Q: What does PBEsol give for the (11-20) surface of Li2Ba2SbBi [P-6m2] (7.4 Å film)?
A: The electron affinity is 3.22 eV.

Task: estimate the HSEsol result for CuHg2GaSe4 [I-4].
Answer: computed widest gap near the Fermi level 0.352 eV and computed gap between filled and empty levels 0.352 eV

Q: What does r2SCAN give for bismuth replacing iron (BiFe) in Ir₃Fe [Pm3̄m] (substituted fraction x = 1/8) (remark: doubtful)?
A: The substitution energy is 2.64 eV.

Task: estimate the LDA result for Bi₂AuAgSr₂ [P4̄m2].
Answer: density of states within about 0.4 eV of the Fermi level 0.139 states/eV per atom

Q: What does HSE06 give for CoCrO₄ (cobalt(II) chromate) [Cmcm]?
A: The net moment is 0.50 μB per atom.

Task: estimate the HSE06 result for V₇NbB₈ [C2].
Answer: energy of formation -0.95 eV per atom

Q: What does EV93 give for ScAcTeO₆(112̄0) surface [P312] (10.7 Å slab)?
A: The computed smallest direct gap is 2.818 eV.

Q: What does HISS give for Sn₆AgAu₂Pd₃ [C2/m]?
A: The density of states within about 0.4 eV of the Fermi level is 0.280 states/eV per atom.